Simulation summary

trigonal HfSbCl (space group P3m1), 2D sheet, 1 monolayer
functional: DFT-LDA
near-Fermi-level density of states (DOS, window half-width ≈ 0.2 eV): 0.541 states/eV per atom

Li8SiGeO8 (space group Amm2)
functional: SevenNet-0+D3(BJ) (machine-learned potential)
arithmetic mean of the Voigt and Reuss shear moduli: 48.12 GPa
Hill-averaged Young's modulus: 122.3 GPa
largest normal-mode wavenumber at the simulation cell's Brillouin-zone center: 894.0 cm^-1
VRH Poisson's ratio: 0.271
polycrystalline longitudinal sound velocity: 7.346 km s⁻¹
polycrystalline transverse sound velocity: 4.116 km s⁻¹

zinc-blende SiGe, neutral Ge vacancy, cell size N_atoms = 32
functional: DFT-LDA
avg. 1NN radial relaxation around the defect (+ outward, − inward): -0.274 Å
largest atomic shift in the host crystal: 0.274 Å

hexagonal TaNbN2 (space group P-6m2), neutral O in an interstitial position, 36-atom supercell, elemental reference states
functional: SevenNet-0 (machine-learned potential)
formation enthalpy: 0.3 eV